DFT results

Compound, Case, Method, Remark, Result
rutile cell of 8 TiO2 formula units with 2 Ti replaced with Al and 1 O atom removed, "lowest arrangement found, (001) film at +1% biaxial strain, space group Cm", r²SCAN+rVV10, not checked against measurements, elastic strain energy relative to the stress-free state 6.1 meV per formula unit; ⟨σ_∥⟩ (tension positive) 3.0 GPa
rutile-type TiO2 with 1 Al and 1 Ta substituted on the Ti sublattice per 8-formula-unit cell, "lowest arrangement found, (001) film at +2% biaxial strain, space group Cm", DFT-PBEsol, not checked against measurements, elastic strain energy relative to the stress-free state 25.0 meV per formula unit; ⟨σ_∥⟩ (tension positive) 6.1 GPa
SrTiO3 crystallized in a perovskite lattice, "(110) film at +2% biaxial strain, space group Cc", r²SCAN+rVV10, not checked against measurements, elastic strain energy relative to the stress-free state 45.3 meV per formula unit; ⟨σ_∥⟩ (tension positive) 5.8 GPa
rutile cell of 8 TiO2 formula units with 2 Ti replaced with Ga and 1 O atom removed, "lowest arrangement found, (110) film clamped to the lattice of SnO2, space group P1", r²SCAN+rVV10, not checked against measurements; for one orientation of the dopants, elastic strain energy relative to the stress-free state 209.2 meV per formula unit; ⟨σ_∥⟩ (tension positive) 13.3 GPa; strain applied to the film plane via the basal-plane lattice parameter (tension positive) 3.64 %; imposed in-plane lattice strain via the c-axis length (+ = tensile) 7.64 %
rutile modification of TiO2, "(001) film at +3% biaxial strain, space group I-4", DFT (LDA), not checked against measurements, elastic strain energy relative to the stress-free state 60.2 meV per formula unit; ⟨σ_∥⟩ (tension positive) 9.3 GPa
Sr3Ti2O7 member of the Ruddlesden-Popper homologous series, "(001) film at +0.5% biaxial strain, space group I4/mmm", DFT-PBEsol, not checked against measurements, elastic strain energy relative to the stress-free state 7.4 meV per formula unit; ⟨σ_∥⟩ (tension positive) 1.5 GPa
SrTiO3 crystallized in a perovskite lattice, "(001) film clamped to the lattice of LaNiO3, space group I4cm", DFT-PBEsol, not checked against measurements, elastic strain energy relative to the stress-free state 53.3 meV per formula unit; ⟨σ_∥⟩ (tension positive) -6.6 GPa; biaxial strain ε (ε > 0 for tension) -2.50 %
perovskite SrTiO3:Zr (1 Zr_Ti per 4 f.u.), "(111) film at +2% biaxial strain, space group P1", r²SCAN+rVV10, not checked against measurements; for one orientation of the dopants, elastic strain energy relative to the stress-free state 45.8 meV per formula unit; ⟨σ_∥⟩ (tension positive) 5.7 GPa
NaTaO3 crystallized in a perovskite lattice, "(001) film at 0% biaxial strain, space group Pnma", r²SCAN+rVV10, not checked against measurements, elastic strain energy relative to the stress-free state -0.2 meV per formula unit; ⟨σ_∥⟩ (tension positive) -0.1 GPa
rutile cell of 8 TiO2 formula units with 2 Ti replaced with Sc and 1 O atom removed, "lowest arrangement found, (110) film at +2% biaxial strain, space group Cm", DFT-PBEsol, not checked against measurements; for one orientation of the dopants, elastic strain energy relative to the stress-free state 38.0 meV per formula unit; ⟨σ_∥⟩ (tension positive) 8.9 GPa
BaZrO3 crystallized in a perovskite lattice, "(001) film at +2% biaxial strain, space group Fmmm", r²SCAN+rVV10, not checked against measurements, elastic strain energy relative to the stress-free state 62.1 meV per formula unit; ⟨σ_∥⟩ (tension positive) 6.6 GPa
"(Al, H) co-doped rutile TiO2 (1 Ti-site Al and 1 interstitial H in 8 f.u.)", "lowest arrangement found, (110) film clamped to the lattice of SnO2, space group P1", DFT (LDA), not checked against measurements, elastic strain energy relative to the stress-free state 325.9 meV per formula unit; ⟨σ_∥⟩ (tension positive) 18.1 GPa; strain applied to the film plane via the basal-plane lattice parameter (tension positive) 4.09 %; imposed in-plane lattice strain via the c-axis length (+ = tensile) 9.56 %
Sr2TiO4 member of the Ruddlesden-Popper homologous series, "(001) film clamped to the lattice of SrVO3, space group I4/mmm", DFT-PBEsol, not checked against measurements, elastic strain energy relative to the stress-free state 43.2 meV per formula unit; ⟨σ_∥⟩ (tension positive) -4.8 GPa; biaxial strain ε (ε > 0 for tension) -1.59 %
Ruddlesden-Popper Ca3Zr2O7, "(001) film at +2% biaxial strain, space group Cmc21", DFT-PBEsol, not checked against measurements, elastic strain energy relative to the stress-free state 131.1 meV per formula unit; ⟨σ_∥⟩ (tension positive) 5.1 GPa
SrHfO3 crystallized in a perovskite lattice, "(001) film at -1% biaxial strain, space group P21/m", r²SCAN+rVV10, not checked against measurements, elastic strain energy relative to the stress-free state 14.0 meV per formula unit; ⟨σ_∥⟩ (tension positive) -3.4 GPa
SrTiO3 crystallized in a perovskite lattice, "(110) film clamped to the lattice of BaSnO3, space group Cc", DFT (LDA), not checked against measurements, elastic strain energy relative to the stress-free state 353.4 meV per formula unit; ⟨σ_∥⟩ (tension positive) 13.8 GPa; biaxial strain ε (ε > 0 for tension) 6.00 %